At the r2SCAN+U level, O5TaW [No. 14] shows a computed band gap of 0.87 eV. According to HSE06+D3, SnIr2O7 [C2/c] has an average volume per atom of 10.8 Å^3/atom. At the r2SCAN meta-GGA level, zinc aluminum selenide [No. 112] shows a clamped-ion permittivity ε∞ computed with the r2SCAN functional of 4.41. According to r2SCAN meta-GGA, CrGa8Ti7 [No. 139] has a mass per unit volume of 6.36 g cm⁻³, a signed distance to the hull of all other phases (positive above) of 41 meV per atom, a crystal binding energy relative to isolated atoms of 4.13 eV atom⁻¹ and a N(EF) of 0.72 per eV per atom. According to r2SCAN+U, O6SiTi3 [No. 2] has a highest magnetic moment on any atom of 0.99 μB, a μ_0M_s of 0.00 T and an E(lowest non-FM order) − E(FM) of -26 meV per magnetic atom. At the r2SCAN+DMFT at 600 K with a fixed double counting level, ORuZr6 [No. 2] shows a spectral weight on magnetic ions normalised to the total at the poorer edge of the DMFT energy gap, assigned 0 if there is no gap or a broad band sets it of 0.00 %. At the r2SCAN+rVV10 level, Hf2In2P2Se12 [No. 2] shows a mass per unit volume of 5.84 g cm⁻³, a signed distance to the hull of all other phases (positive above) of 115 meV per atom and a crystal binding energy relative to isolated atoms of 3.88 eV atom⁻¹. According to r2SCAN+rVV10, Cu3In2Sb4 [No. 140] has a total magnetic moment per atom of 0.00 μB/atom. At the r2SCAN meta-GGA level, Ba2NiGe2P5 [P-1] shows an enthalpy of formation of -0.65 eV atom⁻¹. According to HSE06 hybrid DFT, HgNb2O6 [No. 60] has a computed band gap of 4.35 eV. At the r2SCAN meta-GGA level, a (010)-oriented surface of AsO5V [No. 9] shows a γ_surf of 0.23 J m-2. At the r2SCAN meta-GGA level, lanthanum monofluoride [No. 194] shows an average volume per atom of 19.7 Å^3/atom. According to PBEsol+DMFT at 600 K with a fixed double counting, paramagnetic, CoMnNb [No. 74] (double counting: fixed, kelvin: 600) has a PM-state E_gap (DMFT) of 0.0 eV, a DMFT mass enhancement of 1.70, a linear specific-heat coefficient γ (DMFT, per f.u.) of 16.1 mJ/(mol K²), a largest screened local moment along one axis from paramagnetic DMFT of 0.90 μB and a largest instantaneous local magnetic moment along one axis from DMFT of 2.26 μB. According to r2SCAN meta-GGA, Ni3Yb [No. 166] has an average volume per atom of 13.8 Å^3/atom. According to r2SCAN meta-GGA, a (230)-oriented surface of Al2CuN4P [No. 31] has a γ_surf of 1.97 J m-2. At the r2SCAN meta-GGA level, palladium ditelluride [No. 227] shows a total magnetic moment per atom of 0.00 μB/atom.